DFT results

Compound  System  Functional  Remark  Nuclear quadrupole coupling constant C_Q of ⁶⁷Zn [MHz]  EFG asymmetry parameter η
InGaZnO₄ in the amorphous phase  Zn atom (bonded to 4 O; 3.55 Å from the defect) at an O vacancy holding one H (charge +1; as H on metal; the missing O was bonded to 1 Ga and 2 Zn; nearest metals Zn at 1.8 Å, Zn at 2.6 Å, Ga at 3.5 Å, Zn at 3.6 Å and Zn at 3.6 Å)  r²SCAN  such values missed their lab check; a learned potential made the glass; includes a lasting rearrangement of the glass  36.9  0.50